Simulation summary

According to DFT-LDA, Zr<sub>2</sub>Pt<sub>2</sub>S<sub>2</sub>Te<sub>5</sub>Se [Cm] (remark: doubtful: it includes the strain energy of another functional's geometry) has a formation energy from the elements of -0.72 eV per atom. According to AM05, C<sub>7</sub>Si [R3m] (remark: doubtful: it includes the strain energy of another functional's geometry) has a formation energy from the elements of 0.35 eV per atom. At the PBEsol+D3(BJ) level, Mg<sub>2</sub>Al<sub>2</sub>Se<sub>3</sub>Te<sub>2</sub> [P-3m1] shows a formation energy from the elements of -0.86 eV per atom. At the DFT-LDA level, In<sub>2</sub>Al<sub>2</sub>PN<sub>3</sub> [P3m1] (remark: doubtful: it includes the strain energy of another functional's geometry) shows a formation energy from the elements of -0.63 eV per atom. According to DFT (PBEsol), the hafnium selenide HfSe<sub>2</sub> [Fddd] has a formation energy from the elements of -1.27 eV per atom. At the DFT-LDA level, Ca<sub>2</sub>Cu<sub>2</sub>SbAs [Imma] shows a formation energy from the elements of -0.74 eV per atom. According to RPA@r2SCAN, the titanium gallium oxide Ti<sub>2</sub>GaO [R3m] has a formation energy from the elements of -1.55 eV per atom. According to DFT (PBEsol), intermetallic BaSr<sub>3</sub>Pt<sub>4</sub>Ni<sub>4</sub> [Pmm2] has a formation energy from the elements of -0.45 eV per atom. At the DFT-LDA level, Ga8P3As4Sb [Pm] (remark: doubtful: it includes the strain energy of another functional's geometry) shows a formation energy from the elements of -0.29 eV per atom. At the hybrid DFT (HSE06) level, intermetallic Sc<sub>3</sub>PdAg<sub>2</sub> [P4/mmm] (remark: doubtful: it includes the strain energy of another functional's geometry) shows a formation energy from the elements of -0.54 eV per atom. At the DFT (r2SCAN) level, intermetallic ScAu<sub>5</sub> [F-43m] shows a formation energy from the elements of -0.30 eV per atom. At the OFR2 level, the platinum nickel telluride PtNiTe<sub>4</sub> [P2/m] (remark: doubtful: it includes the strain energy of another functional's geometry) shows a formation energy from the elements of -0.33 eV per atom. At the hybrid DFT (HSE06) level, Li2Hg2PSb [R3m] shows a formation energy from the elements of -0.32 eV per atom. According to r2SCAN+SOC, intermetallic SrZn<sub>5</sub> [P6/mmm] has a formation energy from the elements of -0.23 eV per atom. At the DFT (r2SCAN) level, intermetallic La<sub>2</sub>GaSn [Amm2] shows a formation energy from the elements of -0.82 eV per atom. At the SCAN+rVV10 level, TaPtSe3Te [Cm] shows a formation energy from the elements of -0.50 eV per atom. According to DFT (PBEsol), CaMgAsBr [P4/nmm] has a formation energy from the elements of -1.21 eV per atom. According to rSCAN, intermetallic LaCu [P6<sub>3</sub>/mmc] has a formation energy from the elements of -0.07 eV per atom. At the PET-OMAD-S (machine-learned potential) level, Ga3P3Te4Se2 [P-1] shows a formation energy from the elements of -0.01 eV per atom. At the RPA@r2SCAN level, intermetallic Rh<sub>2</sub>ZnAl [P4/mmm] shows a formation energy from the elements of -0.82 eV per atom. According to hybrid DFT (HSE06), HfZr2B6 [P6/mmm] has a formation energy from the elements of -1.10 eV per atom. According to optB88-vdW, the barium magnesium sulfide BaMg<sub>2</sub>S<sub>3</sub> [P-3m1] has a formation energy from the elements of -1.95 eV per atom. At the r2SCAN+D3(BJ) level, AlZn3GaSe6 [R3m] shows a formation energy from the elements of -0.76 eV per atom. According to SOGGA, chalcopyrite MgSiN<sub>2</sub> has a formation energy from the elements of -1.26 eV per atom.